We ran HSE06 ΔSCF on r2SCAN+rVV10 geometries on a C atom (bonded to 3 H and C) of intact adsorbed BuPO3H2 on surface of dried amorphous SiO2, with exposed Si atoms under strain and 1.4 free OH per square nanometre (θ = 0.69 nm⁻²) (remark: its lab check passed, but had no case like this; one small patch, and a learned potential made the glass; the surface is metastable, as it has a lower form; at best metastable, as a reacted form is lower) and found that its C 1s core ionization energy (relative to the vacuum level of the surface with no adsorbate, calibrated using one experimental peak) is 290.86 eV.
When a C atom (in C8H24N4Ta; bonded to 3 H and N; one of 8 alike) of reacted Ta(NMe2)5 (split into C8H24N4Ta (on Mo) and C2H6N (on Mo)) on adsorbate-free Mo(110) (θ = 0.89 nm⁻²) is calculated with r2SCAN ΔSCF on r2SCAN+rVV10 geometries (remark: its lab check passed, but had no case like this; other products may be lower; the hole is probably overscreened in this small cell; a charge-transfer final state, so the main line may lie higher), the C 1s binding energy (referenced to the Fermi level, calibrated to one measured line) is 286.09 eV.